Task: estimate the r²SCAN result for PtTiSc [P-62m].
Answer: formation energy -0.95 eV per atom

Q: What does r²SCAN give for L21 InAu2Th(110) (12.5 Å thin film)?
A: The work function is 3.97 eV.

Task: estimate the PBEsol result for Sb incorporated on the Se sublattice (Sb_Se) in ordered Mg0.75Zn0.25Se [P-43m] (substitution level 1/16).
Answer: net spin moment of the cell 1 μB and largest spin moment on one atom 0.254 μB

Q: What does SevenNet-l3i5 (machine-learned potential) give for a neutral vacant Mg site (Va_Mg) (site 2 of 3) in Ag4HfMg5 [P4/mmm] (40-atom supercell, referenced to the pure elements)?
A: The formation energy is 1.11 eV.

Task: estimate the MACE-MPA-0 (machine-learned potential) result for Zr6SnGeSi2 [Amm2].
Answer: volume 19.9 Å³ per atom

Q: What does HSE06 give for Sc incorporated on the Cd sublattice (Sc_Cd) in cinnabar cadmium telluride (substitution level 1/12) (remark: doubtful: it includes the strain energy of another functional's geometry)?
A: The substitution energy is -0.53 eV.

Q: What does HSE06 give for RhCoW [Imm2]?
A: The calculated band gap is 0.00 eV.

Task: estimate the rigid-ion Morse (force field) result for SrTiO3 [R3m] (remark: doubtful).
Answer: bulk modulus 169 GPa
In experiments on SrTiO3 (Pm-3m), the bulk modulus is 176 GPa (298 K, isothermal).

Task: estimate the r²SCAN result for the (001) surface of CaNiGa2 [Cmcm] (6.9 Å film).
Answer: work function 3.99 eV

Q: What does HSE06 give for neutral antisite Al on the Ti sublattice (Al_Ti) in AlNiRuTi [F-43m] (supercell of 32 atoms)?
A: The density of states within about 0.4 eV of the Fermi level is 0.517 states/eV per atom.

Task: estimate the HSE06 result for a neutral native F interstitial (F_i) in VSrNaF6 [P312] (supercell of 27 atoms).
Answer: calculated gap between filled and empty levels 0.248 eV, net spin moment of the cell 5 μB and largest spin moment on one atom 1.627 μB

Q: What does r²SCAN give for Bi incorporated on the Ti sublattice (Bi_Ti) in Cu3Ti3O [Fd-3m] (substitution level 1/12)?
A: The substitution energy is 2.27 eV.

Q: What does HSE06 give for a neutral Pt interstitial in Pt3Ag3Te8 [R-3m] (28-atom cell)?
A: The density of states within about 0.4 eV of the Fermi level is 0.362 states/eV per atom.

Task: estimate the r²SCAN+rVV10 result for a neutral vacant I site (Va_I) in VNbI6 [P-31m] (supercell of 24 atoms).
Answer: net spin moment of the cell 5 μB and largest spin moment on one atom 2.571 μB

Q: What does LDA give for Fe3Ge(111) [Pm-3m] (8.3 Å thin film)?
A: The density of states within about 0.2 eV of the Fermi level is 0.706 states/eV per atom, the spin polarisation near the Fermi level is -53.60 % and the largest spin moment on one atom is 2.388 μB.

Task: estimate the PBEsol result for the (11-20) surface of Mg2Zn3Se2Te3 [R3m] (8.5 Å film).
Answer: surface energy 0.33 J/m²